Computed values

compound	symmetry	functional	spectral extent of optical hyperbolicity [eV]	average interband dielectric loss factor ε″ over the 800–2500 nm band
Hf5Rh4Cu	P4/mmm	r²SCAN	0.00	35
Mg3In8	C2/m	r²SCAN	0.00	88